Crystal & System & Theory & Remark & Thermodynamic charge-state transition energy (+3/+1) from the valence band top of GaN [eV] \\
\hline
N vacancy near the SiO$_2$/GaN interface, polar faces of GaN & in the GaN, 1.3 Å away from interface 1 with SiO$_2$, gallium face (0001) & HSE06 hybrid DFT & one site in one model; the defect moves or rebonds away from this site; includes a wider rearrangement of the stack; its rebonding leaves an atom further out short of a bond; this method missed its lab check & 1.79 \\